DFT results

With PET-OMat-S+D3(BJ) (machine-learned potential), we obtain for YAlGa2N4 (I-4) a frequency of the lowest Γ-point optical mode (negative values denote imaginary frequencies) of 177.5 1/cm.
With MACE-MPA-0 (machine-learned potential), we obtain for Sc2YN3 (P-3m1) a frequency of the lowest Γ-point optical mode (negative values denote imaginary frequencies) of 151.2 1/cm.
Calculations on HfTiSiGe (Pm) with MACE-MPA-0 (machine-learned potential) yield a frequency of the lowest Γ-point optical mode (negative values denote imaginary frequencies) of 89.34 1/cm.
Calculations on Sn2CSi5 (Cm) with PBE yield a frequency of the lowest Γ-point optical mode (negative values denote imaginary frequencies) of 45.06 1/cm.
Calculations on B20 CoSi (P2_13) ((001) in-plane biaxial strain of +1%, no out-of-plane cell relaxation) with GFN1-xTB (tight binding) yield a frequency of the lowest Γ-point optical mode (negative values denote imaginary frequencies) of 158.1 1/cm.
With LDA, we obtain for ZrGeO4 (I-4m2) a frequency of the lowest Γ-point optical mode (negative values denote imaginary frequencies) of 160.9 1/cm, a mean clamped-ion dielectric constant of 4.379, a long-wavelength refractive index n∞ averaged over polarisation directions of 2.093 and an optical birefringence (extraordinary minus ordinary) of 0.023.
Calculations on tetragonal rutile SnO2 ((001) in-plane biaxial strain of +2%, no out-of-plane cell relaxation) with SevenNet-l3i5 (machine-learned potential) yield a frequency of the lowest Γ-point optical mode (negative values denote imaginary frequencies) of 134.2 1/cm.
With r2SCAN, we obtain for KSn2Cl5 (I4/mcm) (at 4 GPa) a frequency of the lowest Γ-point optical mode (negative values denote imaginary frequencies) of 48.92 1/cm, a mean clamped-ion dielectric constant of 4.638 and a long-wavelength refractive index n∞ averaged over polarisation directions of 2.154.
With LAK, we obtain for Mg3Ag2Se4 (P-43m) a frequency of the lowest Γ-point optical mode (negative values denote imaginary frequencies) of -48.53 1/cm.
Calculations on TaNbCN (Pmm2) (+2.4% biaxial strain in the (010) plane) with PBEsol yield a frequency of the lowest Γ-point optical mode (negative values denote imaginary frequencies) of 154.8 1/cm.
With Tersoff (force field), we obtain for wurtzite GaN (P63mc) (+1.5% biaxial strain in the (11-20) plane) a frequency of the lowest Γ-point optical mode (negative values denote imaginary frequencies) of 154.3 1/cm.
With PET-OMat-S (machine-learned potential), we obtain for Ga2PAs (P-4m2) (in the unit cell of In2PAs) a frequency of the lowest Γ-point optical mode (negative values denote imaginary frequencies) of 88.17 1/cm.
Calculations on anatase-type ZrO2 (in the unit cell of SnO2) with rigid-ion Morse (force field) yield a frequency of the lowest Γ-point optical mode (negative values denote imaginary frequencies) of 187.5 1/cm.
Calculations on hexagonal InGaO3 ((0001) in-plane biaxial strain of +2%, no out-of-plane cell relaxation) with PBEsol yield a frequency of the lowest Γ-point optical mode (negative values denote imaginary frequencies) of 82.06 1/cm, a mean clamped-ion dielectric constant of 4.777 and a long-wavelength refractive index n∞ averaged over polarisation directions of 2.186.
Calculations on SnC9Si6 (P3m1) with PET-MAD-S 1.6 (machine-learned potential) yield a frequency of the lowest Γ-point optical mode (negative values denote imaginary frequencies) of 51.88 1/cm.
With rev-vdW-DF2, we obtain for B2NSb (P-6m2) (remark: doubtful) a frequency of the lowest Γ-point optical mode (negative values denote imaginary frequencies) of -327.0 1/cm.
Calculations on Zn2STe (R3m) ((0001) in-plane biaxial strain of +1.6%, no out-of-plane cell relaxation) with PET-OMAD-S (machine-learned potential) yield a frequency of the lowest Γ-point optical mode (negative values denote imaginary frequencies) of 51.70 1/cm.
With MACE-MPA-0 (machine-learned potential), we obtain for Li4MgGeO4 (C2/m) a frequency of the lowest Γ-point optical mode (negative values denote imaginary frequencies) of -212.0 1/cm.
Calculations on Y2Sc5GaN8 (P4/mmm) ((001) biaxial strain, ε = -2%) with PBEsol yield a frequency of the lowest Γ-point optical mode (negative values denote imaginary frequencies) of -93.35 1/cm.
With PET-OMat-S (machine-learned potential), we obtain for PbCdSSe (P4/mmm) a frequency of the lowest Γ-point optical mode (negative values denote imaginary frequencies) of -79.35 1/cm.
With PET-MAD-S 1.6 (machine-learned potential), we obtain for Rb2S3 (Cmc2_1) a frequency of the lowest Γ-point optical mode (negative values denote imaginary frequencies) of 45.08 1/cm.
Calculations on Cs2SiBrI5 (I4mm) with PET-OMAD-S (machine-learned potential) yield a frequency of the lowest Γ-point optical mode (negative values denote imaginary frequencies) of 20.96 1/cm.
Calculations on hexagonal Li3Sb with PET-MAD-S 1.6 (machine-learned potential) yield a frequency of the lowest Γ-point optical mode (negative values denote imaginary frequencies) of 57.40 1/cm.
Calculations on MgHgTe2 (R3m) with PBEsol yield a frequency of the lowest Γ-point optical mode (negative values denote imaginary frequencies) of 25.97 1/cm.